First-principles data

According to r²SCAN, C4N6 (space group Cmce, no. 64) has an ε∞ (r2SCAN) of 2.85.